DFT results

GaAs (F-43m) with 6.25% of the Ga atoms replaced by Hg (1.4×10²¹ cm⁻³), without spin-orbit coupling, periodic arrangement of neutral dopant atoms, undoped bulk r2SCAN cell dimensions; LAK on r2SCAN geometries (remark: the same calculation in HSE06 missed its lab check; the mass is rough, as the band is strongly mixed); hole optical mass 0.470 m_0; Drude plasma frequency 2.01 eV
GaP (F-43m) with Si on 3.12% of the P sites (7.7×10²⁰ cm⁻³), periodic array of neutral dopants, at the undoped r2SCAN lattice, no spin-orbit coupling; HSE06 on r2SCAN geometries (remark: this method missed its lab check); hole optical mass 0.451 m_0; Drude plasma frequency 1.54 eV